Simulation summary

Compound & Space group & System & Functional & Remark & Result & measured \\
\hline
Zr₂VSe₃Te₃ & P3m1 & - & rVV10 & - & near-Fermi-level density of states (DOS, window half-width ≈ 0.2 eV) 0.459 states/eV per atom; near-EF spin polarization 51.09 %; Voigt–Reuss–Hill shear modulus 18.16 GPa; modulus of elasticity (Hill average) 45.92 GPa; elastic modulus C11 75.67 GPa; elastic modulus C12 25.96 GPa & - \\
RbNaI₂O₆ & Pm & - & SevenNet-l3i5 (machine-learned potential) & - & lowest q = 0 optical phonon frequency ν_opt (minus sign if imaginary) -48.62 cm^-1 & - \\
WC-type tantalum monocarbide & P6̄m2 & +2.25% shear strain between [11-20] and [1-100] & MGGAC & - & near-Fermi-level density of states (DOS, window half-width ≈ 0.2 eV) 0.793 states/eV per atom; average Fermi velocity 3.723 10⁵ m/s & - \\
wurtzite aluminium nitride & P6₃mc & +1.12% shear strain between [0001] and [11-20] & HSE06+BSE & - & RI at 589 nm (incl. excitons) 2.210 & unstrained AlN (wurtzite, P63mc): refractive index = 2.2 (300 K) \\
Ru₇Ir & P6̄m2 & - & PET-OMAD-S (machine-learned potential) & without LO-TO splitting & highest Γ-point phonon frequency 256 cm^-1 & - \\
BeZn₂S₂Se & I4̄m2 & - & DFT (PBEsol) & without LO-TO splitting & highest Γ-point phonon frequency 544 cm^-1 & - \\
KRbSiF2Cl4 & Cm & - & vdW-DF3-opt1 & - & volume 22.3 Å^3/atom & - \\
Sc₂MoB₆ & P6/mmm & - & TM & - & volume 9.2 Å^3/atom & - \\
NbNi₂Mg & P4/mmm & - & DFT (PBEsol) & - & elastic modulus C13 74.27 GPa; elastic modulus C33 167.5 GPa; elastic modulus C44 47.66 GPa; direction-averaged Drude plasma frequency 4.359 eV; ωp (basal plane) 4.512 eV; unscreened plasma frequency along c 4.036 eV & - \\
HfTe2 & P63mc & - & optPBE-vdW & without LO-TO splitting & highest Γ-point phonon frequency 177 cm^-1 & - \\
Rb₂InBiI₆ & R3 & - & DFT (r2SCAN) & doubtful & mean electronic dielectric constant ε∞ 5.734; polarization-averaged long-wavelength refractive index 2.394 & - \\
AgAsSe & Pnma & - & DFT (r2SCAN) & - & D_calc 5.663 g/cc; mean nearest-neighbor separation 2.438 Å; a-axis lattice constant 12.39 Å; cell parameter along the b axis 4.006 Å; c lattice constant 6.186 Å; average nearest-neighbor distance at the 4-coordinate As site 2.519 Å & - \\